First-principles data

| Compound | Case | Method | Remark | Result |
|---|---|---|---|---|
| N(CH3)2 adsorbed on Ru/Si-terminated CsCl-type RuSi(110) | - | RPBE//rev-vdW-DF2 | the same calculation in rev-vdW-DF2 missed its lab check | formation energy relative to CH₄(g), NH₃(g) and H₂(g) 2.69 eV |
| missing O atom with 2 H atoms added, near the boundary of amorphous SiO₂ on amorphous InGaZnO₄ | 2.2 Å into the a-InGaZnO₄ from interface 1 | TASK | one site in one model; shallow levels aren't counted; the passivant doesn't stay bonded at the defect; includes a wider rearrangement of the stack | equilibrium trap charge state with EF at Ev of a-InGaZnO₄ 4 e; stable charge state with the Fermi level at the conduction band minimum of a-InGaZnO₄ 2 e |
| bond scission of adsorbed CH₃Cl that gives CH₃* and Cl* on iridium (111) | - | RPBE//rev-vdW-DF2 | a stray imaginary mode, so a lower structure may lie near; the program warned about an electronic state | TS energy vs. gas-phase reactant 1.40 eV |
| MoOF adsorbate on Mo(110) | - | rev-vdW-DF2 | - | ΔZPE of adsorption 0.04 eV; net adsorbate charge (Bader partitioning of the electron density) -0.97 e; work function change upon adsorption at one adsorbate per 1.12 nm² 0.30 eV; maximum harmonic vibrational wavenumber of the adsorbate 624 cm^-1 |
| amorphous In-Zn mixed oxide with a molar In-to-Zn ratio of 1:1 | O atom (neighbours Zn at 1.93 Å (which has 4 O), In at 2.08 Å (5 O), Zn at 2.12 Å (4 O), In at 2.24 Å (6 O); 2.93 Å from the defect) at an O vacancy (charge +2; the missing O was bonded to 1 In and 3 Zn; nearest metals Zn at 2.3 Å, Zn at 2.3 Å, Zn at 2.5 Å, In at 2.5 Å and Zn at 3.0 Å), broadening width 1 eV, energies corrected to reproduce the experimental peak in ZnO | r2SCAN with a full core hole | such values missed their lab check; a learned potential made the glass | O K-edge absorption onset at a cross section of 0.25 Mb 531.39 eV; E_centroid (O K-edge XAS, 528–548 eV) 538.61 eV; 1st peak energy in O K-XANES (of 3 peaks) 534.4 eV; energy of the 2nd of 3 peaks in the O K-edge XANES 537.6 eV; energy of the 3rd of 3 peaks in the O K-edge XAS spectrum 541.4 eV |
| amorphous In-Ga oxide (In:Ga = 1:1) | O atom (bonded to 1 In and 2 Ga; 2.72 Å from the defect) at interstitial H (charge +1; as a hydroxyl; nearest metals Ga at 2.4 Å, In at 2.7 Å, Ga at 3.0 Å, Ga at 3.0 Å and In at 3.1 Å) | LAK on r2SCAN geometries | such values missed their lab check; a learned potential made the glass | ¹⁷O quadrupole coupling constant (C_Q) 5.41 MHz |
| N_O defect in a-In-Ga-Zn-O with a cation ratio of In:Ga:Zn = 1:3:2 | O site, d(Ga–O) = 1.85, 1.87, 1.89 Å in the defect-free cell | hybrid DFT (HSE06) | a learned potential made the glass; not checked against measurements, and a related check on crystals missed; one site in one model | transition level ε(1+/1-) measured from the VBM 1.34 eV |
| single Cu atom on unsupported 1H-phase WSe₂ monolayer with a W vacancy and three of the Se atoms bonded to it also missing, cut from the upper face | - | HSE06+rVV10 on r2SCAN+rVV10 geometries | not checked against measurements; leaving the opening costs more | permeation barrier through the sheet from the upper side, relative to the adsorption site where the atom lands 0.03 eV |
| HfF₄ adsorbed on a β-Si₃N₄(0001) surface terminated with 6.0 NH₂ nm⁻² and 6.0 NH nm⁻² | molecular adsorption, coverage 0.67 nm⁻² | rev-vdW-DF2//r2SCAN+rVV10 | not checked against measurements | adsorption energy, negative when adsorption is favourable -1.32 eV |
| pair of neutral Mg and Xe atoms in vacuum | lowest-energy electronic solution found, vs. two non-interacting atoms | scalar-relativistic ωB97M-V | not checked against measurements | interatomic potential energy U(r) at r = 3 Å 0.425 eV; interatomic potential energy U(r) at r = 3.25 Å 0.213 eV; interatomic potential energy U(r) at r = 3.5 Å 0.095 eV; interatomic potential energy U(r) at r = 3.75 Å 0.033 eV; interatomic potential energy U(r) at r = 4 Å 0.002 eV |
| SiO₂ on strained Si₀.₇₅Ge₀.₂₅(001), lattice-matched in-plane to Si | Si dangling bond (backed by two Si and one Ge, a centre of the Pb family) near the interface, 0.9 Å into the Si0.75Ge0.25 from interface 1, total charge 0, reaction: Si-H + HF → Si-F + H2 | RPBE | one path at one site in one model; the products have a lower arrangement; not checked against measurements | energy of the final configuration relative to an isolated uncharged passivated centre and one HF molecule in vacuum -0.24 eV |
| a 4-layer stack of H-MoTe2 in AbA BcB CaC BcB stacking | sites lettered from the bottom, anions in capitals | rev-vdW-DF2 | not checked against measurements | valence band maximum with respect to the top-surface vacuum level -4.973 eV; conduction band minimum relative to the top vacuum level -4.137 eV |